triclinic Pt2CoNiGa2 in P-1, #2 | GGA-PBEsol | calculated E_gap: 0.00 eV
NaSrBi in P-62m | HSE | cell volume per atom: 33.6 Å³/atom
Ru2Co3, (001) film, ≈13-Å-thick layer, film plane {110} in the underlying cubic frame, outermost Ru exchanged for Ir | HSE | calculated E_gap: 0.00 eV
tetragonal IrIn2 in I4/mcm, #140 | PET-OMat-S (machine-learned potential) | modulus of rigidity (Hill average): 41.13 GPa | polycrystalline Young's modulus (Hill): 106.7 GPa | C11: 126.5 GPa | C12: 78.44 GPa | C13: 45.66 GPa | C33: 197.7 GPa
Ca2AgAl7 in P4mm, Pb substituting for Ag, 1 in 4 | r²SCAN | unit-cell edge length a: 4.269 Å | lattice parameter c: 11.52 Å | mean distance between the dopant and its 5 nearest neighbours: 2.828 Å | ΔV/V (per-atom volumes): 1.976 %
rhombohedral LiAuH2(11-20) surface in R-3m, #166, 14.1-Å-thick slab | PET-OMAD-S (machine-learned potential) | surface energy per unit area: 0.41 J/m^2
tetragonal Hf2TaNi(110) surface in P4/mmm, #123, 8.8-Å-thick slab | r2SCAN+rVV10 | WF: 4.32 eV
rhombohedral Rh4BiP3S4 in R3, #146 | WC (remark: doubtful: it includes the strain energy of another functional's geometry) | excess enthalpy over a mechanical mixture of P213 RhBiS and P213 RhPS: 88.39 meV atom⁻¹
Ga2V2O7 in C2/m, (110) surface, 4.9 Å film | PBEsol+DMFT | long-time d-shell moment in the paramagnet (maximum over sites): 0.761 Bohr magnetons | largest instantaneous d-shell moment m_inst: 1.596 Bohr magnetons
monoclinic AlTa2W5 in Pm, #6 | r²SCAN | unit-cell edge length a: 5.511 Å | b: 4.499 Å | lattice parameter c: 5.532 Å | volumetric mass density: 16.69 g cm⁻³ | average nearest-neighbor distance: 2.734 Å | angle β between the conventional lattice vectors a and c: 108.4 °
orthorhombic La2Al2Ge(100) surface in Cmcm, #63, 4.1-Å-thick slab | HSE (remark: doubtful: it includes the strain energy of another functional's geometry) | surface energy per unit area: 1.04 J/m^2
trigonal Bi3Te2Se in P-3m1, #164, bismuth-site indium (In_{Bi}) (site 2 of 3), site fraction 1/18 | r2SCAN+rVV10 | unit-cell edge length a: 4.333 Å | lattice parameter c: 24.40 Å | mean distance between the dopant and its 6 nearest neighbours: 2.942 Å | ΔV/V (per-atom volumes): -0.699 %
RuCuAl4 in P4/mmm, neutral Cu vacancy, under +0.75% of biaxial strain in the (001) plane, 24-atom cell, from the pure elements | GGA-PBEsol (remark: doubtful) | formation energy E_f: 1.00 eV
Sn2Te2Se, selenium-site phosphorus (P_{Se}) in a sheet, site fraction 1/7 | GGA-PBEsol (remark: doubtful) | substitution energy E_sub: 0.75 eV
Sc6RuCo in I4/mmm, neutral Sc vacancy (4-fold site), 32-atom cell | GGA-PBEsol | density of states within about 0.4 eV of the Fermi energy: 1.229 states/eV per atom | spin polarisation in the vicinity of the Fermi level: 3.05 % | largest local magnetic moment (spin contribution): 0.237 Bohr magnetons
cubic Ba2LaFeO6 in Fm-3m, #225, neutral barium vacancy defect (Vac_{Ba}), 30-atom simulation cell, with respect to the elemental phases | r²SCAN (remark: not the ground state) | formation energy E_f: 8.87 eV